First-principles data

BeFe$_{2}$Si (P4/mmm, tetragonal) by r2SCAN+rVV10 -> formation energy -0.12 eV per atom
Co$_{3}$Fe$_{2}$Ge (P$\bar{3}$m1, trigonal) by SevenNet-l3i5 (machine-learned potential) -> formation energy -0.18 eV per atom